## O7 P2 V1 (space group P21/c), -2.4% biaxial strain in the (001) plane, other dimensions held
DFT-PBEsol results
largest spin moment on one atom: 0.800 μB
energy relative to the unstrained cell: 5.970 meV/atom
mean in-plane stress, positive in tension: -2.966 GPa

## ZrS2 (space group Pca21), +1.5% uniaxial strain along [100], other dimensions held
DFT-PBEsol results
calculated smallest direct gap: 1.079 eV

## Sn3Se2Te (space group Immm)
WC results
bulk modulus: 52 GPa

## C8 Ge1 Si7 (space group R3m)
r²SCAN+rVV10 results
mean electron effective mass: 0.50 electron masses